Computed values

r2SCAN on HSE06 geometries run on diamond cubic silicon, Hf in an interstitial position (Hf_{i}), charge +1, spin 3/2, about Td symmetry, nucleus: Si with 4 Si at 2.34 to 2.36 Å, 4.54 Å from the atom with the most spin, mean of 12 alike finished: net spin on the atom (in its Voronoi cell) = 0.013 electrons
PBEsol on HSE06 geometries run on monoclinic HfO2 (P21/c), interstitial Co, charge +2, spin 1/2, about Ci symmetry, nucleus: Hf with 7 O at 2.05 to 2.23 Å and 1 Co at 2.53 Å, 2.53 Å from the atom with the most spin, mean of 2 alike finished: net spin on the atom (in its Voronoi cell) = -0.006 electrons
r2SCAN on HSE06 geometries run on 4H-silicon carbide (P6_3mc, #186), Co substituting for Si (Co_{Si}), 4H polytype, charge -2, spin 3/2, on the hexagonal site of Si, about C3v symmetry, nucleus: C with 3 Si at 1.82 to 1.83 Å and 1 Co at 2.02 Å, 2.02 Å from the atom with the most spin, mean of 3 alike finished: net spin on the atom (in its Voronoi cell) = 0.083 electrons
hybrid DFT (HSE06) run on alpha-quartz SiO2 (P3221), Al on Si's site next to C on Si's site, charge 0, spin 1/2, about C1 symmetry, nucleus: Si with 4 O at 1.60 to 1.66 Å, 1.66 Å from the atom with the most spin finished: net spin on the atom (in its Voronoi cell) = -0.003 electrons, net s spin on the atom (in its PAW sphere) = -0.004 electrons, net p spin on the atom (in its PAW sphere) = -0.009 electrons, net d spin on the atom (in its PAW sphere) = 0.003 electrons
r2SCAN on HSE06 geometries run on beta-silicon nitride, B substituting for Si (B_{Si}), charge 0, spin 1/2, about Cs symmetry, nucleus: Si with 4 N at 1.72 to 1.81 Å, 1.81 Å from the atom with the most spin, mean of 2 alike finished: net spin on the atom (in its Voronoi cell) = -0.002 electrons